formula	space group	functional	energy of mixing from ZrSnS4 and HfSnS4 in the P2/m structure [meV/atom]
hafnium zirconium tin sulfide (HfZrSn2S8)	C2/m	HSE06+D3(BJ)	0.189